Calculations on the Mg-Pd-Au compound Mg₄Pd₂Au₃ (space group C2/m, #12) with r2SCAN yield a plasma frequency of 6.42 eV, a rms Fermi velocity of 10.3 ×10⁵ m/s, a resistivity times mean free path of 12.7 ×10⁻¹⁶ Ω m², a lowest plasma frequency of 5.89 eV, a highest plasma frequency of 7.06 eV and a resistivity times mean free path along best axis of 10.7 ×10⁻¹⁶ Ω m².
Calculations on Li6CuF12 (space group R-3) with r2SCAN yield a plasma frequency of 0.47 eV, a rms Fermi velocity of 0.34 ×10⁵ m/s, a resistivity times mean free path of 82.0 ×10⁻¹⁶ Ω m², a lowest plasma frequency of 0.41 eV, a highest plasma frequency of 0.57 eV and a resistivity times mean free path along best axis of 57.2 ×10⁻¹⁶ Ω m².
With r2SCAN, we obtain for the Mg-Cr-Pt compound MgCrPt₆ (space group P4/mmm, #123) a plasma frequency of 3.91 eV, a rms Fermi velocity of 2.61 ×10⁵ m/s, a resistivity times mean free path of 10.4 ×10⁻¹⁶ Ω m², a lowest plasma frequency of 3.38 eV, a highest plasma frequency of 4.15 eV and a resistivity times mean free path along best axis of 9.18 ×10⁻¹⁶ Ω m².
With r2SCAN, we obtain for Pd6BiSb (space group Pmma) a plasma frequency of 3.79 eV, a rms Fermi velocity of 4.30 ×10⁵ m/s, a resistivity times mean free path of 16.3 ×10⁻¹⁶ Ω m², a lowest plasma frequency of 3.28 eV, a highest plasma frequency of 4.30 eV and a resistivity times mean free path along best axis of 13.5 ×10⁻¹⁶ Ω m².
With r2SCAN, we obtain for Ce₂Ni₃BeSi₄ (cerium nickel beryllium silicide) (space group P4̄m2, #115) a plasma frequency of 2.82 eV, a rms Fermi velocity of 3.02 ×10⁵ m/s, a resistivity times mean free path of 19.5 ×10⁻¹⁶ Ω m², a lowest plasma frequency of 1.57 eV, a highest plasma frequency of 3.27 eV and a resistivity times mean free path along best axis of 14.8 ×10⁻¹⁶ Ω m².
Calculations on Pd4CuGaAs (space group P4/mmm) with r2SCAN yield a plasma frequency of 5.24 eV, a rms Fermi velocity of 6.55 ×10⁵ m/s, a resistivity times mean free path of 13.4 ×10⁻¹⁶ Ω m², a lowest plasma frequency of 4.77 eV, a highest plasma frequency of 6.08 eV and a resistivity times mean free path along best axis of 10.9 ×10⁻¹⁶ Ω m².
With r2SCAN, we obtain for Nd₃Cu₄Ge₄ (neodymium copper germanide) (space group Immm, #71) a plasma frequency of 3.04 eV, a rms Fermi velocity of 5.67 ×10⁵ m/s, a resistivity times mean free path of 31.7 ×10⁻¹⁶ Ω m², a lowest plasma frequency of 2.48 eV, a highest plasma frequency of 3.72 eV and a resistivity times mean free path along best axis of 22.2 ×10⁻¹⁶ Ω m².
Calculations on the Ti-Nb-Rh compound Ti₃Nb₂Rh₂ (space group I4/mmm, #139) with r2SCAN yield a plasma frequency of 4.02 eV, a rms Fermi velocity of 3.73 ×10⁵ m/s, a resistivity times mean free path of 11.9 ×10⁻¹⁶ Ω m², a lowest plasma frequency of 2.18 eV, a highest plasma frequency of 4.68 eV and a resistivity times mean free path along best axis of 8.90 ×10⁻¹⁶ Ω m².
With r2SCAN, we obtain for Zr3Ti3NiAs2 (space group P-62m) a plasma frequency of 1.95 eV, a rms Fermi velocity of 1.85 ×10⁵ m/s, a resistivity times mean free path of 26.4 ×10⁻¹⁶ Ω m², a lowest plasma frequency of 1.63 eV, a highest plasma frequency of 2.48 eV and a resistivity times mean free path along best axis of 16.3 ×10⁻¹⁶ Ω m².
With r2SCAN, we obtain for the Sr-Pd-Al compound SrPdAl₂ (space group Cmcm, #63) a plasma frequency of 4.49 eV, a rms Fermi velocity of 6.36 ×10⁵ m/s, a resistivity times mean free path of 16.5 ×10⁻¹⁶ Ω m², a lowest plasma frequency of 3.59 eV, a highest plasma frequency of 5.08 eV and a resistivity times mean free path along best axis of 13.5 ×10⁻¹⁶ Ω m².
With r2SCAN, we obtain for TiFe3C (space group Pm-3m) a plasma frequency of 2.98 eV, a rms Fermi velocity of 2.90 ×10⁵ m/s, a resistivity times mean free path of 17.5 ×10⁻¹⁶ Ω m² and a spin polarisation of current of -8 %.
Calculations on Zr₂ZnN (zirconium zinc nitride) (space group Cmcm, #63) with r2SCAN yield a plasma frequency of 3.14 eV, a rms Fermi velocity of 3.47 ×10⁵ m/s, a resistivity times mean free path of 18.5 ×10⁻¹⁶ Ω m², a lowest plasma frequency of 2.32 eV, a highest plasma frequency of 4.15 eV and a resistivity times mean free path along best axis of 10.4 ×10⁻¹⁶ Ω m².
Calculations on HfPt₅As (hafnium platinum arsenide) (space group P4/mmm, #123) with r2SCAN yield a plasma frequency of 2.69 eV, a rms Fermi velocity of 3.50 ×10⁵ m/s, a resistivity times mean free path of 25.9 ×10⁻¹⁶ Ω m², a lowest plasma frequency of 2.20 eV, a highest plasma frequency of 2.91 eV and a resistivity times mean free path along best axis of 23.0 ×10⁻¹⁶ Ω m².
Calculations on the Au-Zn-In compound Au₄ZnIn (space group P2₁/m, #11) with r2SCAN yield a plasma frequency of 6.73 eV, a rms Fermi velocity of 10.0 ×10⁵ m/s, a resistivity times mean free path of 11.6 ×10⁻¹⁶ Ω m², a lowest plasma frequency of 6.49 eV, a highest plasma frequency of 7.19 eV and a resistivity times mean free path along best axis of 10.6 ×10⁻¹⁶ Ω m².
Calculations on Ti11Ni4Zn9 (space group Cmmm) with r2SCAN yield a plasma frequency of 2.38 eV, a rms Fermi velocity of 2.25 ×10⁵ m/s, a resistivity times mean free path of 21.7 ×10⁻¹⁶ Ω m², a lowest plasma frequency of 1.30 eV, a highest plasma frequency of 3.56 eV and a resistivity times mean free path along best axis of 10.7 ×10⁻¹⁶ Ω m².
With r2SCAN, we obtain for WPt3 (space group I4/mmm) a plasma frequency of 5.07 eV, a rms Fermi velocity of 4.68 ×10⁵ m/s, a resistivity times mean free path of 9.77 ×10⁻¹⁶ Ω m², a lowest plasma frequency of 3.89 eV, a highest plasma frequency of 5.56 eV and a resistivity times mean free path along best axis of 8.14 ×10⁻¹⁶ Ω m².